Computed values

Mg5Si2N6 in #21 by HSE06 => theoretical band gap Eg 3.53 eV
CuCd2AlTe4 in #121 by HSE06 with spin-orbit coupling => Eg,dir − Eg (HSE06+SOC) 0.00 eV, SOC-induced band gap narrowing (HSE06) 0.27 eV
Na3AgMgTeO6 in #5 by HSE06 => theoretical minimum direct band gap 2.61 eV
ordered Ba2GaTa0.125Nb0.875O6 in #225 by r2SCAN => elastic shear modulus 92 GPa, Young's modulus 234 GPa
orthorhombic ZnGeN2 in Pna21 by r2SCAN => theoretical minimum direct band gap 2.24 eV [measured: band gap 3.4 eV (direct)]
Li3Pt4Ge in #166 by r2SCAN => bulk modulus B0 144 GPa
Ca4Cu3NiV4O16(OH)4 in P-1 by r2SCAN => cell volume per atom 11.1 Å^3/atom
AgCu2PSe4 in #82, (211) face by r2SCAN (remark: may be polar) => surface energy per unit area 0.29 J/m^2
Ti3Ru2RhSiP2 in #38 by r2SCAN+rVV10 => net magnetization 0.00 Bohr magnetons per atom
CdGa4ON4 in #44, temperature: 300 by Boltzmann equation in PET-MAD, on a structure that the potential relaxed and DFT didn't => average κL at room temperature (MLIP, BTE) 38.30 W/m-K, largest principal value of the lattice thermal conductivity tensor at room temperature (machine learning interatomic potential, phonon BTE) 49.63 W/m-K, LTC in the most thermally resistive direction at room temperature from the phonon Boltzmann equation with MLIP force constants 28.76 W/m-K, max-to-min anisotropy ratio of the phonon thermal conductivity at room temperature from BTE calculations with a machine-learned force field 1.73, average lattice thermal conductivity without isotope scattering at room temperature from the Boltzmann transport equation with a machine-learned interatomic potential 41.21 W/m-K, mode-averaged relative phonon linewidth ⟨Γ/ω⟩ (MLFF + BTE, 300 K) 0.49 %
In4Sn in R-3m, start: r²SCAN by G₀W₀@r2SCAN => G0W0 electron lifetime at 2 eV 11.0 fs, G0W0 electron inelastic mean free path at 2 eV 16.0 nm, G0W0 quasiparticle lifetime of holes 2 eV below the Fermi level 13.2 fs, inelastic mean free path (IMFP) of 2 eV holes from G₀W₀ 16.0 nm, G0W0 electron inelastic mean free path at 5 eV 3.1 nm
Sc2AlSi2 in #127, (301) face by PBEsol => surface energy per unit area 1.58 J/m^2
Fe2CoNi3 in #65 by PBEsol => e-ph-limited resistivity at room temperature, minimised over current direction 2.05 uOhm cm, average phonon-limited current spin polarization 93 %, magnitude of the average transport spin polarization (electron–phonon scattering only) 93 %, max. current spin polarization P_max over all directions (e–ph scattering only) 94 %
Ir2PtInSn2 in #38 by r2SCAN => elastic shear modulus 75 GPa, Young's modulus 196 GPa
CoPtSi in #216 by r2SCAN => net magnetization 0.00 Bohr magnetons per atom
Ti3Po2O10 in #2 by HSE06, of the electrons alone, at long wavelengths => double refraction 0.242, refractive index (RI) 2.409
dicesium neptunate in #139 by r2SCAN+U => mass density 6.57 g/cm^3, formation energy with respect to competing phases -101 meV/atom
ZrSn2O6 in #29 by r2SCAN => electronic contribution to the dielectric constant from r2SCAN 4.34
ordered Al2Ge0.5Si0.5As2 in #156 by HSE06 => ΔEf -0.47 eV/atom
Ac2Ge2O7 in #14 by HSE06 => theoretical minimum direct band gap 5.51 eV, theoretical band gap including spin-orbit coupling 5.41 eV
Cd3N2 in Ia-3, no spin by HSE06 => ΔEf 0.60 eV/atom [measured: Cd3N2 (Sc2O3 type, Ia-3): formation enthalpy 38.6 kcal/mol (298 K)]
Ba4La4AlTi7O21N3 in #1 by r2SCAN with the gap of HSE06, with independent particles => index of refraction of the film at 193 nm 2.19
Li10Bi4Te3 in #123 by r2SCAN+rVV10 => elastic shear modulus 14 GPa, Young's modulus 36 GPa
ordered Cs2.5Rb0.5InBiAs in #12, (001) face by r2SCAN+rVV10 => surface energy per unit area 0.25 J/m^2
ReMn2B in #63, (131) face by r2SCAN => workfunction 4.42 eV
K3AgCO3 in #194 by r2SCAN (remark: the magnetic order is undecided) => maximum local magnetic moment 0.02 μ_B, spontaneous magnetization 0.03 T, absolute value of the spin polarization at EF 72 %
MgZn3GaAsSe4 in #160, (11-23) face by r2SCAN => surface energy per unit area 0.61 J/m^2
half-Heusler ZrPtSn by Meep, on r2SCAN with the gap of HSE06 => wire-grid PER at 365 nm 44.0 dB, wire-grid transmittance T at λ = 365 nm 62 %
KNaSi2O5 in P21/c by r2SCAN+rVV10 => elastic shear modulus 29 GPa, Young's modulus 74 GPa
Ba2CuWO6 in #139, temperature: 300 by Boltzmann equation in the hybrid HSE06 => mean ratio of phonon linewidth to phonon frequency at room temperature from the Boltzmann equation with HSE06 force constants 2.19 %, coherence fraction κC/κL at room temperature (HSE06, BTE) 6.43 %
Cs3Ag2GaS4 in #14 by r2SCAN+rVV10 => net magnetization 0.00 Bohr magnetons per atom
Ag2ZnGeTe4 in #7 by HSE06 => theoretical minimum direct band gap 0.96 eV